First-principles data

Crystal; Symmetry; Functional; Onset of direct absorption at 1 per μm [eV]; Calculated onset above band gap [eV]; Onset of direct absorption at 10 per μm [eV]; Direct absorption at 589 nm [per μm]; Efficiency of an ideal solar cell 0.5 μm thick by direct absorption [%]
AcHgIO6; No. 149; r2SCAN shifted to the HSE06 gap; 4.07; 0.94; 5.01; 0.00; 0.6
Al2Br4Cl4Pt; No. 12; r2SCAN+rVV10 shifted to the HSE06 gap; 3.54; 0.24; 4.70; 0.00; 0.9
NaNpO4Rb2; No. 10; r2SCAN shifted to the HSE06 gap; 3.47; 0.17; 3.50; 0.00; 1.3
F6IrK3; No. 14; r2SCAN shifted to the HSE06 gap; 4.89; 0.10; 9.06; 0.00; 0.0
CaF5Sb; No. 57; r2SCAN shifted to the HSE06 gap; 6.29; 0.14; 6.49; 0.00; 0.0
Ba2CaWO6; R-3; r2SCAN shifted to the HSE06 gap; 4.73; 0.37; 4.88; 0.00; 0.0
C2H4N2O2; No. 14; r2SCAN+rVV10 shifted to the HSE06 gap; 3.43; 0.22; 3.60; 0.00; 1.6
Br6K2MnSn; No. 148; r2SCAN+U+rVV10 shifted to the HSE06 gap; 3.43; 0.18; 3.70; 0.00; 1.5
Cl6MgNaPu; No. 163; r2SCAN+rVV10 shifted to the HSE06 gap; 5.86; 2.22; 6.14; 0.00; 0.1
zinc silicate-III; -; r2SCAN shifted to the HSE06 gap; 5.27; 0.57; 5.98; 0.00; 0.0
CrH7K3; No. 42; r2SCAN shifted to the HSE06 gap; 4.90; 0.26; 6.09; 0.00; 0.0
Bi14O24Se; No. 1; r2SCAN shifted to the HSE06 gap; 3.97; 0.13; 4.20; 0.00; 0.1
Al2Br8Sr; No. 13; r2SCAN+rVV10 shifted to the HSE06 gap; 5.43; 0.18; 6.42; 0.00; 0.0
Ac2FeO6Sn; No. 14; r2SCAN+U shifted to the HSE06 gap; 4.41; 1.79; 4.89; 0.00; 0.3
rubidium pentafluoroaluminate (Rb2AlF5); No. 123; r2SCAN shifted to the HSE06 gap; 8.78; 0.46; 11.37; 0.00; 0.0
Cs2F7Fe2O8P3; No. 41; r2SCAN+U shifted to the HSE06 gap; 4.21; 0.00; 4.35; 0.00; 0.0